Formula	Space group	Case	Theory	Remark	Result
Zn and Hf co-doped wurtzite AlN (8.33% and 8.33% of cation sites, respectively)	-	(0001) thin film, in-plane biaxial strain -2%, one Al₄₀Zn₄Hf₄N₄₈ quasirandom supercell, homogeneous ferroelectric switching along the path through the planar h-BN-like configuration	r²SCAN+rVV10	this method missed its lab check; real films switch at far lower fields	intrinsic Ec from the steepest slope of the path (forward) 41.1 MV/cm; theoretical intrinsic coercivity from the steepest slope of the polarization-reversal path, backward 40.8 MV/cm
normal spinel magnesium aluminium oxide	-	Pb-on-Mg substitution	HSE06	spin-orbit coupling matters here, and is left out; the host's gap may be too narrow	charge-state transition level (2+/+) referenced to the VBM 2.60 eV; charge-state transition level (2+/+) under the CBM 4.58 eV; charge-state transition level (+/0) referenced to the VBM 3.32 eV; charge-state transition level (+/0) under the CBM 3.86 eV
Ga-Zn-O in the amorphous phase (Ga:Zn at. ratio 5:1)	-	O atom (bonded to 3 Ga; 2.89 Å from the defect) at an O vacancy (charge +2; the missing O was bonded to 2 Ga and 1 Zn; nearest metals Ga at 2.0 Å, Ga at 2.1 Å, Zn at 2.5 Å, Ga at 3.6 Å and Zn at 3.7 Å)	HSE06 on r²SCAN geometries	such values missed their lab check; a learned potential made the glass	oxygen-17 quadrupolar coupling C_Q 5.61 MHz
α-Al2O3	R-3c	Hf on Al's site next to Zr on Al's site, charge +1, spin 1/2, about C3 symmetry, nucleus: Zr with 6 O at 2.02 to 2.18 Å, part of the defect and with the most spin	PBEsol on HSE06 geometries	not checked against measurements	quadrupolar coupling constant of ⁹¹Zr -12.6 MHz
α-cristobalite SiO2(101) with 4.9 single silanols per nm²	-	O atom (in C2H5Cl2HfO2; bonded to H, C and Hf) of the adsorbed product of the step O-HfCl3* + glycol → O-HfCl2(OCH2CH2OH)* + HCl (earlier: HfCl4 binds at O-H and loses Cl as HCl), coverage 0.61 per nm²	PBEsol ΔSCF on r²SCAN+rVV10 geometries	not checked against measurements; the product may have lower forms	core-level O 1s binding-energy shift (relative to O bonded to H and C in gaseous glycol, a mean over 2 such atoms) 1.27 eV
clean (1̄11)-oriented monoclinic HfO₂ surface	-	Cl atom (in Cl3Ti; bonded to Ti, and to Hf of the surface) of the adsorbed product of the step TiCl3* → TiCl2* + Cl* (earlier: TiCl4 dissociates at its bond to Cl), areal coverage of 0.76 per square nanometer	HSE06 ΔSCF on r²SCAN+rVV10 geometries	not checked against measurements; the product may have lower forms	Cl 2p3/2 XPS chemical shift referenced to the Cl atom bonded to Ti in the free TiCl₄ molecule -1.41 eV
gaseous CoCp(CO)(NMe3)⁺	-	doublet, cation of: carbonyl(cyclopentadienyl)(trimethylamine)cobalt	ωB97X-D3(BJ)	-	Co partial atomic charge (Hirshfeld) 0.18 e; Hirshfeld charge on the Cp ligand 0.26 e; carbonyl ligand Hirshfeld charge q(CO) 0.14 e; total Hirshfeld charge on trimethylamine (NMe3) 0.42 e; integrated spin density on the Co atom (Hirshfeld partitioning) 0.97; Hirshfeld ρ_spin(Cp) 0.02
4H-carborundum	-	S-on-Si substitution, 4H polytype, charge -1, spin 1/2, on the quasi-cubic site of Si, about Cs symmetry, nucleus: Si with 4 C at 1.88 to 1.89 Å, 3.47 Å from the atom with the most spin, mean of 2 alike	r²SCAN on HSE06 geometries	rough, as it's sensitive to the k-mesh; the isotropic part lacks core polarization	isotropic ²⁹Si hyperfine parameter A_iso -11.9 MHz; anisotropic part b of the silicon-29 hyperfine interaction (where A∥ = a + 2b) -0.20 MHz